{"formula": "amorphous HfO2 bearing 6.7 OH groups per square nanometer", "case": "surface Hf atom (bonded to 6 O, and to F of the adsorbate; 3.2 Å below the adsorbate-free surface's top heavy atom; one of 2 alike) beside intact adsorbed HfF4, surface concentration Γ = 0.84 nm⁻²", "xc": "r2SCAN on r2SCAN+rVV10 geometries", "remark": "one small patch, and a learned potential made the glass", "net Bader charge of the hafnium atom in the ground state [e]": 2.65, "q_Bader(Hf) with the core hole (hole charge included) [e]": 2.80}